First-principles data

Crystal & Space group & Functional & Remark & Result \\
\hline
Sr2ZnPbTe4 & P2/m & PET-OMAD-S (machine-learned potential) & - & polycrystalline shear modulus in the Voigt-Reuss-Hill approximation 16.57 GPa; Hill Young's modulus EH 43.59 GPa; Poisson's ratio (Voigt–Reuss–Hill average) 0.316; isotropic aggregate VP 3.158 km/s; aggregate shear-wave velocity VS 1.639 km/s; θD^el 171.6 K \\
Li₂SiS₃ & Cc, No. 9 & PBEsol & - & polycrystalline shear modulus in the Voigt-Reuss-Hill approximation 15.90 GPa; Hill Young's modulus EH 41.79 GPa; Poisson's ratio (Voigt–Reuss–Hill average) 0.314; isotropic aggregate VP 5.418 km/s; aggregate shear-wave velocity VS 2.820 km/s \\
In2AlP2As & Cm & SevenNet-l3i5+D3(BJ) (machine-learned potential) & - & polycrystalline shear modulus in the Voigt-Reuss-Hill approximation 31.66 GPa; Hill Young's modulus EH 81.20 GPa; highest zone-center phonon frequency of the computed cell 406.5 cm-1; Poisson's ratio (Voigt–Reuss–Hill average) 0.282; theoretical Vickers hardness (Hv, empirical model) 4.781 GPa; isotropic aggregate VP 4.852 km/s \\
LaNi₂Ga & R3̄m, No. 166 & PET-OMat-S (machine-learned potential) & - & polycrystalline shear modulus in the Voigt-Reuss-Hill approximation 31.58 GPa; Hill Young's modulus EH 83.85 GPa; elastic stiffness constant C11 158.5 GPa; elastic stiffness constant C12 64.99 GPa; elastic stiffness constant C13 49.82 GPa; elastic stiffness constant C33 104.0 GPa \\
ordered LaSn₀.₇₅Ge₀.₂₅ & Cm, No. 8 & SevenNet-l3i5 (machine-learned potential) & - & polycrystalline shear modulus in the Voigt-Reuss-Hill approximation 18.30 GPa; Hill Young's modulus EH 49.01 GPa; highest zone-center phonon frequency of the computed cell 139.8 cm-1; formation energy referenced to the Cmcm phases of LaSn and LaGe 18.92 meV atom⁻¹; Poisson's ratio (Voigt–Reuss–Hill average) 0.339; isotropic aggregate VP 3.382 km/s \\
WPt4 & I4/m & EAM (force field) & - & polycrystalline shear modulus in the Voigt-Reuss-Hill approximation 37.44 GPa; Hill Young's modulus EH 106.3 GPa; elastic stiffness constant C11 266.4 GPa; elastic stiffness constant C12 199.4 GPa; elastic stiffness constant C13 206.5 GPa; elastic stiffness constant C33 244.1 GPa \\
Te₂As₂S & R3̄m, No. 166 & rVV10 & - & polycrystalline shear modulus in the Voigt-Reuss-Hill approximation 22.93 GPa; Hill Young's modulus EH 57.37 GPa; elastic stiffness constant C11 97.78 GPa; elastic stiffness constant C12 22.63 GPa; elastic stiffness constant C13 22.10 GPa \\
Ga5Sb3Te3 & Pmm2 & PBEsol & - & polycrystalline shear modulus in the Voigt-Reuss-Hill approximation 20.95 GPa; Hill Young's modulus EH 52.63 GPa; Poisson's ratio (Voigt–Reuss–Hill average) 0.257; isotropic aggregate VP 3.393 km/s; aggregate shear-wave velocity VS 1.942 km/s; θD^el 207.2 K \\
YAg₅Sb & P4/mmm, No. 123 & SevenNet-0 (machine-learned potential) & doubtful: it relaxed to a cell whose proportions differ from the given one's by over 8% & polycrystalline shear modulus in the Voigt-Reuss-Hill approximation 11.67 GPa; Hill Young's modulus EH 33.05 GPa; elastic stiffness constant C11 70.66 GPa; elastic stiffness constant C12 66.63 GPa; elastic stiffness constant C13 54.47 GPa; elastic stiffness constant C33 103.5 GPa \\
ordered Ba₀.₅Ca₀.₅CuZn & P3̄m1, No. 164 & PET-MAD-S 1.6 (machine-learned potential) & - & polycrystalline shear modulus in the Voigt-Reuss-Hill approximation 13.57 GPa; Hill Young's modulus EH 37.00 GPa; elastic stiffness constant C11 71.91 GPa; elastic stiffness constant C12 43.45 GPa; elastic stiffness constant C13 38.52 GPa; elastic stiffness constant C33 43.99 GPa \\
MgHfAu₂ & Fm3̄m, No. 225 & PET-OMAD-S (machine-learned potential) & - & polycrystalline shear modulus in the Voigt-Reuss-Hill approximation 40.56 GPa; Hill Young's modulus EH 109.9 GPa; elastic stiffness constant C11 160.8 GPa; elastic stiffness constant C12 109.0 GPa; elastic stiffness constant C44 54.76 GPa; Poisson's ratio (Voigt–Reuss–Hill average) 0.355 \\
ordered BeCd₀.₅Zn₀.₅Se₂ & Amm2, No. 38 & PET-MAD-S 1.6 (machine-learned potential) & - & polycrystalline shear modulus in the Voigt-Reuss-Hill approximation 32.83 GPa; Hill Young's modulus EH 84.00 GPa; Poisson's ratio (Voigt–Reuss–Hill average) 0.280; isotropic aggregate VP 4.627 km/s; aggregate shear-wave velocity VS 2.559 km/s; θD^el 306.8 K \\
CsLi₂P & Pmmn, No. 59 & PET-OMat-S (machine-learned potential) & - & polycrystalline shear modulus in the Voigt-Reuss-Hill approximation 11.90 GPa; Hill Young's modulus EH 29.44 GPa; Poisson's ratio (Voigt–Reuss–Hill average) 0.237; isotropic aggregate VP 3.451 km/s; aggregate shear-wave velocity VS 2.025 km/s; θD^el 227.3 K \\
ordered Sr₂Zn₀.₅Cd₀.₅ & Cmmm, No. 65 & PET-MAD-S 1.6 (machine-learned potential) & - & polycrystalline shear modulus in the Voigt-Reuss-Hill approximation 12.39 GPa; Hill Young's modulus EH 30.13 GPa; highest zone-center phonon frequency of the computed cell 116.8 cm-1; Poisson's ratio (Voigt–Reuss–Hill average) 0.216; isotropic aggregate VP 3.023 km/s; aggregate shear-wave velocity VS 1.819 km/s \\
Al₆N₂P₃As & P3m1, No. 156 & PBEsol & - & polycrystalline shear modulus in the Voigt-Reuss-Hill approximation 42.16 GPa; Hill Young's modulus EH 110.6 GPa; elastic stiffness constant C11 145.0 GPa; elastic stiffness constant C12 69.58 GPa; elastic stiffness constant C13 58.94 GPa; elastic stiffness constant C33 225.6 GPa \\
TaV2Ru & F-43m & PET-OMat-S (machine-learned potential) & - & polycrystalline shear modulus in the Voigt-Reuss-Hill approximation 77.79 GPa; Hill Young's modulus EH 208.3 GPa; elastic stiffness constant C11 371.9 GPa; elastic stiffness constant C12 137.4 GPa; elastic stiffness constant C44 58.79 GPa; Poisson's ratio (Voigt–Reuss–Hill average) 0.339 \\
K₂Li₂TiSe₄ & C2/m, No. 12 & PBEsol & - & polycrystalline shear modulus in the Voigt-Reuss-Hill approximation 21.52 GPa; Hill Young's modulus EH 53.37 GPa; Poisson's ratio (Voigt–Reuss–Hill average) 0.240; isotropic aggregate VP 4.102 km/s; aggregate shear-wave velocity VS 2.399 km/s \\
MgGa₂SnN₄ & Pmm2, No. 25 & LDA & - & polycrystalline shear modulus in the Voigt-Reuss-Hill approximation 79.06 GPa; Hill Young's modulus EH 203.8 GPa; Poisson's ratio (Voigt–Reuss–Hill average) 0.289; isotropic aggregate VP 6.830 km/s; aggregate shear-wave velocity VS 3.720 km/s \\
Ir3In & I4/mmm & PET-OMAD-S (machine-learned potential) & - & polycrystalline shear modulus in the Voigt-Reuss-Hill approximation 143.6 GPa; Hill Young's modulus EH 376.6 GPa; elastic stiffness constant C11 469.3 GPa; elastic stiffness constant C12 257.5 GPa; elastic stiffness constant C13 264.9 GPa; elastic stiffness constant C33 482.2 GPa \\
ordered AlAs₀.₅Sb₀.₅ & R3̄m, No. 166 & PET-OMAD-S (machine-learned potential) & - & polycrystalline shear modulus in the Voigt-Reuss-Hill approximation 32.19 GPa; Hill Young's modulus EH 83.93 GPa; elastic stiffness constant C11 114.2 GPa; elastic stiffness constant C12 46.73 GPa; elastic stiffness constant C13 52.11 GPa; elastic stiffness constant C33 110.7 GPa \\
TiMnRhSi & F-43m & optB88-vdW & - & polycrystalline shear modulus in the Voigt-Reuss-Hill approximation 107.0 GPa; Hill Young's modulus EH 276.4 GPa; elastic stiffness constant C11 379.9 GPa; elastic stiffness constant C12 141.0 GPa; elastic stiffness constant C44 99.52 GPa \\
magnesium gallium sulfide & Cmcm, No. 63 & PBEsol & - & polycrystalline shear modulus in the Voigt-Reuss-Hill approximation 36.36 GPa; Hill Young's modulus EH 95.55 GPa; Poisson's ratio (Voigt–Reuss–Hill average) 0.314; isotropic aggregate VP 5.798 km/s; aggregate shear-wave velocity VS 3.019 km/s; θD^el 388.4 K \\
BaAg₂Ga₃ & P6/mmm, No. 191 & PET-OMat-S (machine-learned potential) & - & polycrystalline shear modulus in the Voigt-Reuss-Hill approximation 23.07 GPa; Hill Young's modulus EH 60.63 GPa; elastic stiffness constant C11 74.42 GPa; elastic stiffness constant C12 36.95 GPa; elastic stiffness constant C13 43.98 GPa; elastic stiffness constant C33 97.94 GPa \\
RuIr & P4/mmm, No. 123 & PET-OMAD-S (machine-learned potential) & - & polycrystalline shear modulus in the Voigt-Reuss-Hill approximation 255.0 GPa; Hill Young's modulus EH 613.7 GPa; elastic stiffness constant C11 706.2 GPa; elastic stiffness constant C12 131.7 GPa; elastic stiffness constant C13 200.2 GPa; elastic stiffness constant C33 625.4 GPa \\
Zn3InAlSe6 & R3 & PET-OMat-S (machine-learned potential) & - & polycrystalline shear modulus in the Voigt-Reuss-Hill approximation 21.30 GPa; Hill Young's modulus EH 53.68 GPa; elastic stiffness constant C11 64.48 GPa; elastic stiffness constant C12 25.89 GPa; elastic stiffness constant C13 17.70 GPa; elastic stiffness constant C33 84.66 GPa \\
Cu₂HgSiS₄ & Pc, No. 7 & PET-OMat-S (machine-learned potential) & - & polycrystalline shear modulus in the Voigt-Reuss-Hill approximation 27.47 GPa; Hill Young's modulus EH 72.72 GPa; Poisson's ratio (Voigt–Reuss–Hill average) 0.324; isotropic aggregate VP 4.548 km/s; aggregate shear-wave velocity VS 2.322 km/s; θD^el 286.7 K \\
ordered GaP₀.₈Sb₀.₂ & I4̄m2, No. 119 & GFN1-xTB (tight binding) & - & polycrystalline shear modulus in the Voigt-Reuss-Hill approximation 32.34 GPa; Hill Young's modulus EH 83.45 GPa; elastic stiffness constant C11 118.2 GPa; elastic stiffness constant C12 30.59 GPa; elastic stiffness constant C13 50.04 GPa; elastic stiffness constant C33 98.81 GPa \\
Ag₂SnSe₂Te & Cmc2₁, No. 36 & PBEsol & - & polycrystalline shear modulus in the Voigt-Reuss-Hill approximation 12.72 GPa; Hill Young's modulus EH 35.11 GPa; Poisson's ratio (Voigt–Reuss–Hill average) 0.380; isotropic aggregate VP 3.315 km/s; aggregate shear-wave velocity VS 1.458 km/s; θD^el 160.1 K \\
Sc2SnO5 & Cmc21 & rigid-ion Morse (force field) & - & polycrystalline shear modulus in the Voigt-Reuss-Hill approximation 82.10 GPa; Hill Young's modulus EH 209.0 GPa; Poisson's ratio (Voigt–Reuss–Hill average) 0.273; isotropic aggregate VP 7.278 km/s; aggregate shear-wave velocity VS 4.068 km/s; θD^el 587.6 K \\
ordered Cs₀.₇₅K₀.₂₅AgO & P1, No. 1 & SevenNet-l3i5 (machine-learned potential) & - & polycrystalline shear modulus in the Voigt-Reuss-Hill approximation 7.21 GPa; Hill Young's modulus EH 19.39 GPa; Poisson's ratio (Voigt–Reuss–Hill average) 0.345; isotropic aggregate VP 2.655 km/s; aggregate shear-wave velocity VS 1.292 km/s; θD^el 139.2 K \\
In4BP5 & I-4m2 & PET-MAD-S 1.6 (machine-learned potential) & - & polycrystalline shear modulus in the Voigt-Reuss-Hill approximation 37.00 GPa; Hill Young's modulus EH 95.61 GPa; elastic stiffness constant C11 125.2 GPa; elastic stiffness constant C12 38.60 GPa; elastic stiffness constant C13 58.57 GPa; elastic stiffness constant C33 130.9 GPa \\
Au₅AgSi & P4/mmm, No. 123 & PBEsol & - & polycrystalline shear modulus in the Voigt-Reuss-Hill approximation 34.20 GPa; Hill Young's modulus EH 95.46 GPa; elastic stiffness constant C11 191.5 GPa; elastic stiffness constant C12 128.4 GPa; elastic stiffness constant C13 132.7 GPa; elastic stiffness constant C33 199.7 GPa \\